With HSE, we obtain for near-interface C_O plus H in an a-SiO2/a-InGaZnO4 stack (within non-crystalline InGaZnO4, 2.2 Å from interface no. 2) (remark: one site in one model; a metastable level; the passivant doesn't stay bonded at the defect; includes a wider rearrangement of the stack; an unsure charge correction; this method missed its lab check) an E(+4/+3) − E_V, with E_V of amorphous InGaZnO4 of 1.52 eV.
Calculations on near-interface N_O plus H in an a-Al2O3/a-InGaZnO4 stack (within non-crystalline Al2O3, 2.7 Å from interface no. 1) with HISS (remark: one site in one model; a metastable level in HSE06; the same calculation in HSE06 missed its lab check) yield an E(+1/0) − E_V, with E_V of amorphous InGaZnO4 of 1.50 eV.